Simulation summary

r2SCAN+rVV10 gives P42/nmc HfO2(100) on Ia-3 Ho2O3(110) an interface separation energy of 3.36 J/m^2, a minimum interfacial distance of 2.08 Å and an interfacial dipole shift of 1.23 eV.

r2SCAN+rVV10 with HSE06 band edges gives InVO4(010) (Cmcm) on a MoSe2(0001) (P6_3/mmc) substrate a VBO (InVO4 relative to MoSe2) of -4.06 eV and a CBO (InVO4 relative to MoSe2) of -0.812 eV.